Simulation summary

| crystal | system | theory | remark | thermochemical threshold energy at 0 K [eV] |
|---|---|---|---|---|
| gas-phase EI fragmentation pathway MnH(CO)₅ + e⁻ → Mn(CO)₅ + H⁺ + 2e⁻ | - | PBE0-D3(BJ)//ωB97X-D3(BJ) | not checked against measurements | 16.30 |
| gas-phase ion-pair formation e⁻ + Li(Me-amd) → Li⁺ + Me-amd⁻ + e⁻ | Me-amd: N,N'-dimethylacetamidinato | CCSD(T)//ωB97X-D3(BJ) | not checked against measurements | 7.47 |
| the gas-phase ion-pair formation e⁻ + EtCpH → EtCp⁺ + H⁻ + e⁻ | parent molecule: 1-ethylcyclopentadiene | PBE0-D3(BJ)//ωB97X-D3(BJ) | not checked against measurements; a ground state's spin is unsure | 10.50 |
| gas-phase ion-pair formation e⁻ + InMe(SiH3) → InMe⁺ + SiH3⁻ + e⁻ | - | r2SCAN-D4//ωB97X-D3(BJ) | not checked against measurements | 7.12 |
| gas-phase dissociative ionization e⁻ + Hf(NH2)2(NMe2) → Hf(NH2)2 + NMe2⁺ + 2 e⁻ | - | r2SCAN-D4//ωB97X-D3(BJ) | not checked against measurements; the spin-orbit correction may lower a closed shell slightly too much; a ground state's spin is unsure; the ion is taken intact, though it has a lower isomer | 12.72 |
| gas-phase dissociative electron attachment e⁻ + GaCl(NMe2)2 → Ga(NMe2)2⁻ + Cl | - | ωB97M-V//ωB97X-D3(BJ) | not checked against measurements | 2.89 |
| fragmentation of an isolated TaF₃(OH) molecule into TaF₃⁻ and OH upon electron attachment | - | ωB97M-V//ωB97X-D3(BJ) | not checked against measurements | 3.96 |
| gas-phase ion-pair formation e⁻ + TaF5(thf) → TaF4(thf)⁺ + F⁻ + e⁻ | thf: tetrahydrofuran | PBE0-D3(BJ)//ωB97X-D3(BJ) | not checked against measurements | 8.94 |
| gas-phase EI fragmentation pathway MoOClBr + e⁻ → MoClBr + O⁺ + 2e⁻ | - | ωB97M-V//ωB97X-D3(BJ) | not checked against measurements | 20.29 |
| gas-phase dissociative electron attachment e⁻ + TaMeCl4 → TaCl4 + CH3⁻ | - | B2GP-PLYP-D3(BJ)//ωB97X-D3(BJ) | not checked against measurements | 2.44 |
| loss of I⁻ from SnHI on gas-phase electron attachment to leave neutral SnH | - | r2SCAN-D4//ωB97X-D3(BJ) | not checked against measurements | -0.27 |
| gas-phase EI fragmentation pathway SiOBr₂ + e⁻ → SiOBr + Br⁺ + 2e⁻ | - | CCSD(T)//ωB97X-D3(BJ) | not checked against measurements | 15.19 |
| gas-phase dissociative ionization e⁻ + HfCl2(NMe2) → HfCl2⁺ + NMe2 + 2 e⁻ | - | ωB97M-V//ωB97X-D3(BJ) | not checked against measurements | 11.60 |
| gas-phase DI channel e⁻ + TiOF → 2e⁻ + TiF⁺ + O | - | r2SCAN-D4//ωB97X-D3(BJ) | not checked against measurements; an electronic state is unsure | 14.06 |
| the gas-phase dissociative ionization e⁻ + MoCp2Me → MoCp2⁺ + CH3 + 2 e⁻ | - | ωB97M-V//ωB97X-D3(BJ) | not checked against measurements | 7.66 |
| the gas-phase dissociative ionization e⁻ + C2H4 → C2H3 + H⁺ + 2 e⁻ | parent molecule: ethylene | B2GP-PLYP-D3(BJ)//ωB97X-D3(BJ) | this method's mean absolute error is over its lab check's limit | 18.22 |
| H atom elimination upon electron attachment to isolated InH₂(OH₂) yielding InH(OH₂)⁻ as fragments held weakly together | - | r2SCAN-D4//ωB97X-D3(BJ) | not checked against measurements | 1.05 |
| the gas-phase ion-pair formation e⁻ + CdCl2 → CdCl⁺ + Cl⁻ + e⁻ | - | ωB97M-V//ωB97X-D3(BJ) | not checked against measurements | 8.91 |
| gas-phase dissociative electron attachment e⁻ + W(iPr)Cl5 → W(iPr)Cl4 + Cl⁻ | - | PBE0-D3(BJ)//ωB97X-D3(BJ) | not checked against measurements | -1.56 |
| reaction AsOF(g) + e⁻ → AsO⁻(g) + F(g) | - | B2GP-PLYP-D3(BJ)//ωB97X-D3(BJ) | not checked against measurements | 3.54 |
| gas-phase ion-pair formation e⁻ + TiCp(OMe)3 → Ti(OMe)3⁺ + Cp⁻ + e⁻ | - | r2SCAN-D4//ωB97X-D3(BJ) | not checked against measurements | 7.79 |
| gas-phase dissociative electron attachment e⁻ + Ni(OH)(acac) → Ni(acac)⁻ + OH | acac: acetylacetonato | PBE0-D3(BJ)//ωB97X-D3(BJ) | not checked against measurements | 3.15 |
| reaction CHF₂(g) + e⁻ → CF₂⁻(g) + H(g) | - | r2SCAN-D4//ωB97X-D3(BJ) | not checked against measurements | 2.53 |
| gas-phase dissociative electron attachment e⁻ + EtSH → CH3CHSH⁻ + H | parent molecule: ethanethiol | ωB97M-V//ωB97X-D3(BJ) | not checked against measurements | 3.46 |
| electron-induced dipolar dissociation of gaseous GeH₂(NH₂)₂ into H⁻ and GeH(NH₂)₂⁺ | - | B2GP-PLYP-D3(BJ)//ωB97X-D3(BJ) | not checked against measurements | 9.09 |
| the gas-phase dissociative ionization e⁻ + HfCpH3 → HfH3 + Cp⁺ + 2 e⁻ | - | CCSD(T)//ωB97X-D3(BJ) | not checked against measurements | 13.42 |
| GaBr₃-loss channel giving GaBr₃⁻ in gas-phase DEA to (GaBr₃)2 | - | PBE0-D3(BJ)//ωB97X-D3(BJ) | not checked against measurements | -1.10 |
| the gas-phase dissociative electron attachment e⁻ + In(OH)2 → In(OH)⁻ + OH | - | PBE0-D3(BJ)//ωB97X-D3(BJ) | not checked against measurements | 1.57 |
| the gas-phase dissociative electron attachment e⁻ + LuBr3 → LuBr2⁻ + Br | - | PBE0-D3(BJ)//ωB97X-D3(BJ) | not checked against measurements | 2.78 |
| the gas-phase dissociative ionization e⁻ + CHF2Cl → CHF2 + Cl⁺ + 2 e⁻ | - | CCSD(T)//ωB97X-D3(BJ) | - | 16.54 |
| gas-phase dissociative ionization e⁻ + ZnEt(OSiMe3) → Zn(OSiMe3) + C2H5⁺ + 2 e⁻ | - | ωB97M-V//ωB97X-D3(BJ) | not checked against measurements | 11.01 |
| production of NH₂⁻ plus Mo(NH₂)₂ by dissociative attachment of a free electron to vapor-phase Mo(NH₂)₃ | - | ωB97M-V//ωB97X-D3(BJ) | not checked against measurements | 2.93 |